{"compound": "CoAlCr₄S₈", "space_group": "F4̄3m", "method": "r²SCAN", "average atomic basin volume of cobalt from Bader analysis [Å^3]": 13.8, "average atomic basin volume of aluminum from Bader analysis [Å^3]": 5.5, "average atomic basin volume of chromium from Bader analysis [Å^3]": 9.6, "average atomic basin volume of sulfur from Bader analysis [Å^3]": 23.5}
{"compound": "YIrF7", "space_group": "P21/c", "method": "r²SCAN", "electric field gradient V_zz at Y [×10²¹ V/m²]": -3.88, "asymmetry parameter of the electric field gradient at Y": 0.58}
{"compound": "LaMgPd₄Zn₂", "space_group": "R3̄m", "method": "r²SCAN", "Zn 3d orbital occupancy per atom": 10, "band center ε_3d − E_F of occupied Zn states [eV]": -7.34}
{"compound": "K₂AcPuO₆", "space_group": "P2₁/c", "method": "r²SCAN", "formation energy per atom [eV/atom]": -2.67}
{"compound": "Ba₂CaAu₄Sn₃", "space_group": "P4̄m2", "method": "r²SCAN", "absorption cross section per unit volume of a small sphere in water from 400 to 700 nm [μm²/μm³]": 19, "absorption cross section per unit volume of a small sphere in water from 700 to 1350 nm [μm²/μm³]": 7.1}
{"compound": "Ca8Zn2Ga", "space_group": "C2/m", "method": "r²SCAN", "magnetization [T]": 0.033, "spin polarization at the Fermi level [%]": -73}
{"compound": "AcPtI", "space_group": "P3̄m1", "method": "HSE06", "calculated bandgap [eV]": 0.95}
{"compound": "FePd15Sn4", "space_group": "P4/mmm", "method": "r²SCAN", "Fe 3d contribution to N(E_F) in states per eV per Fe atom": 0.40, "Pd 4d contribution to N(E_F) in states per eV per Pd atom": 0.33, "Sn 5s contribution to N(E_F) in states per eV per Sn atom": 0.084, "Sn 5p contribution to N(E_F) in states per eV per Sn atom": 0.22}
{"compound": "PdGa₁₂Al₆", "space_group": "R3̄", "method": "r²SCAN", "unscreened Drude ħω_p [eV]": 5.06, "smallest principal value of unscreened ħω_p [eV]": 4.82, "lowest plasmon energy [eV]": 13.91, "plasmonic quality factor −ε_1/ε_2 at 633 nm": 0.93, "solar absorptance α_s (opaque) [%]": 20, "VLT (10 nm film) [%]": 11}
{"compound": "CaIrInGa", "space_group": "C2/m", "method": "r²SCAN", "rigidity modulus [GPa]": 26.6, "Young's modulus E [GPa]": 71.0, "negative ratio of transverse to axial strain": 0.33, "ρ [g/cc]": 8.28, "incompressibility K [GPa]": 69.2, "universal elastic anisotropy index": 4.0}
{"compound": "Rb₃Ce₂PuSe₆", "space_group": "C2/m", "method": "r2SCAN+rVV10", "Ce local moment [Bohr magnetons]": 1.02, "Pu local moment [Bohr magnetons]": 4.83}
{"compound": "Ta₂Mn₃Ni", "space_group": "R3̄m", "method": "r²SCAN", "average on-site plus induced spin moment μ_s per Mn [Bohr magnetons]": 2.19}
{"compound": "Ag2GaAlS4", "space_group": "I-4", "method": "r²SCAN", "electron effective mass [m_0]": 0.23}
{"compound": "olivine-type sodium lutetium germanate", "method": "r²SCAN", "formation energy per atom [eV/atom]": -2.67}
{"compound": "NaLa2InS5", "space_group": "Cmc21", "method": "r²SCAN", "S 3p orbital occupancy per atom": 4.8, "normalized first moment of the occupied S 3p projected density of states about the VBM [eV]": -1.92}
{"compound": "YbFe₄Cm₃O₁₂", "space_group": "Pm", "method": "r2SCAN+U", "Yb local moment [Bohr magnetons]": -0.90}
{"compound": "Cu2MnSiTe4", "space_group": "I-42m", "method": "r2SCAN+rVV10", "m_h* (ab plane) [m_0]": 0.78, "hole effective mass along c [m_0]": 0.71}
{"compound": "C₂₁H₂₈N₂O₆", "space_group": "P1", "method": "r2SCAN + SOC", "energy separation of the spin-split valence bands [meV]": 0.00, "conduction band spin-splitting energy [meV]": 0.00}
{"compound": "CoTaO₄", "space_group": "P2/c", "method": "r2SCAN+U", "mean Bader charge on cobalt atoms [e]": 1.60, "mean Bader charge on tantalum atoms [e]": 3.03, "mean Bader charge on oxygen atoms [e]": -1.16}
{"compound": "La₂Pt₄Zn₃Al", "space_group": "P4̄m2", "method": "r²SCAN", "elastic constant C11 [GPa]": 150, "elastic constant C12 [GPa]": 95.7, "elastic constant C13 [GPa]": 112, "elastic constant C33 [GPa]": 165, "elastic constant C44 [GPa]": 34.5, "elastic constant C66 [GPa]": 20.5}
{"compound": "V4AlSn", "space_group": "P4/mmm", "method": "r²SCAN", "lightness (L*)": 78, "CIE a*": -1, "b*": -2, "C*_ab": 2}
{"compound": "MgIn₄SnS₈", "space_group": "R3m", "method": "r²SCAN", "remark": "metallic, and in good metals electrons carry most of the heat", "K/G": 3.54, "longitudinal sound velocity [km/s]": 4.60, "S-wave velocity V_S [km/s]": 2.08, "Debye sound velocity v_D [km/s]": 2.35, "characteristic Debye temperature Θ [K]": 243, "minimum lattice contribution to the thermal conductivity [W/(m·K)]": 0.59}
{"compound": "CsAl₃(Se₂O₅)₃(SeO₃)₂", "space_group": "P6̄2c", "method": "r2SCAN shifted to the HSE06 gap", "photon energy at which the direct absorption coefficient reaches 1 μm⁻¹ [eV]": 5.12, "calculated blueshift of the absorption onset from the bandgap [eV]": 0.14, "photon energy at which the direct absorption coefficient reaches 10 μm⁻¹ [eV]": 5.24, "direct absorption coefficient at 589 nm [per μm]": 0.00, "ideal solar cell efficiency for a 0.5 μm thick absorber with direct absorption only [%]": 0.0}
{"compound": "Sr₂Au₂Al₃", "space_group": "C2/m", "method": "r²SCAN", "absorption cross section per unit volume of a small sphere in water from 400 to 700 nm [μm²/μm³]": 19, "absorption cross section per unit volume of a small sphere in water from 700 to 1350 nm [μm²/μm³]": 6.1}